Calculated properties

AuCu$_2$AsS$_4$ (space group P$\bar{4}$2m) by WC => DOS within ~0.2 eV of E$_F$ 0.450 states/eV per atom
PbNi$_3$S$_4$ (space group Pmmm) by PBEsol => DOS within ~0.2 eV of E$_F$ 0.529 states/eV per atom
InB$_3$N$_3$As (space group P3m1) by PBE+D3(BJ) => DOS within ~0.2 eV of E$_F$ 0.146 states/eV per atom
rocksalt yttrium monobismuthide by PBE => DOS within ~0.2 eV of E$_F$ 0.149 states/eV per atom, isotropic shear modulus μ (Hill approximation) 31.15 GPa, Young's modulus (Voigt–Reuss–Hill average) 78.53 GPa, single-crystal elastic constant C11 130.5 GPa, single-crystal elastic constant C12 16.69 GPa, single-crystal elastic constant C44 20.32 GPa